Simulation summary

The band of the bend of OH bonded to Si (mixed with the Si-O stretch of OH bonded to Si; the lower in wavenumber of 2 such; 3 modes per cell) at the reacting site after the step O-H* + Hf(OMe)4 → O-Hf(OMe)3* + MeOH on α-cristobalite SiO2(101) with 4.9 single silanols per nm² (1.6 nm² cell) was studied in r2SCAN+rVV10 (remark: such values missed their lab check in r2SCAN+rVV10; the product may have lower forms), where its harmonic wave number of the lowest-energy mode in the band equals 873 cm⁻¹, its harmonic wavenumber of the highest mode in the band equals 912 cm⁻¹, its harmonic wavenumber ν̃ probed by a surface-normal electric field equals 909 cm⁻¹ and its harmonic vibrational wavenumber for polarisation in the surface plane equals 894 cm⁻¹.